r2SCAN predicts that Gd2Ge2O7 (space group Fd-3m) has a second-order elastic constant C11 of 368 GPa, a second-order elastic constant C12 of 132 GPa and a second-order elastic constant C44 of 115 GPa.

r2SCAN gives Ba3Rh2HfO9 (barium rhodium hafnium oxide) (space group P-3m1, #164) a second-order elastic constant C11 of 292 GPa, a second-order elastic constant C12 of 118 GPa, a second-order elastic constant C13 of 110 GPa, a second-order elastic constant C33 of 294 GPa, a second-order elastic constant C44 of 78.5 GPa and a second-order elastic constant C14 of 8.6 GPa.

r2SCAN+rVV10 predicts that C2H8Co3O10S2 (space group P2_1/c, #14) has a second-order elastic constant C11 of 70.9 GPa, a second-order elastic constant C12 of 25.9 GPa, a second-order elastic constant C13 of 38.8 GPa, a second-order elastic constant C22 of 74.7 GPa, a second-order elastic constant C23 of 38.1 GPa and a second-order elastic constant C33 of 97.0 GPa.

r2SCAN predicts that aravaipaite (Pb3AlF9·H2O) (space group P-1, #2) has a second-order elastic constant C24 of 3.7 GPa, a second-order elastic constant C25 of 0.4 GPa, a second-order elastic constant C26 of 0.7 GPa, a second-order elastic constant C34 of 4.9 GPa, a second-order elastic constant C35 of -4.1 GPa and a second-order elastic constant C36 of -3.4 GPa.

r2SCAN+U gives MgMn2F6 (magnesium manganese fluoride) (space group R-3, #148) a second-order elastic constant C11 of 39.9 GPa, a second-order elastic constant C12 of 20.6 GPa, a second-order elastic constant C13 of -3.4 GPa, a second-order elastic constant C33 of 59.8 GPa, a second-order elastic constant C44 of 18.3 GPa and a second-order elastic constant C14 of 5.0 GPa.

r2SCAN predicts that ZrNb2P (space group Cmcm) has a second-order elastic constant C11 of 282 GPa, a second-order elastic constant C12 of 108 GPa, a second-order elastic constant C13 of 121 GPa, a second-order elastic constant C22 of 276 GPa, a second-order elastic constant C23 of 112 GPa and a second-order elastic constant C33 of 314 GPa.

r2SCAN gives Ca3Al2Ge4 (calcium aluminum germanide) (space group C2/m, #12) a second-order elastic constant C11 of 77.2 GPa, a second-order elastic constant C12 of 48.9 GPa, a second-order elastic constant C13 of 27.7 GPa, a second-order elastic constant C22 of 136 GPa, a second-order elastic constant C23 of 13.7 GPa and a second-order elastic constant C33 of 127 GPa.

r2SCAN gives HfTa5Nb4 (space group P4/mmm) a second-order elastic constant C11 of 262 GPa, a second-order elastic constant C12 of 124 GPa, a second-order elastic constant C13 of 143 GPa, a second-order elastic constant C33 of 244 GPa, a second-order elastic constant C44 of 41.9 GPa and a second-order elastic constant C66 of 50.3 GPa.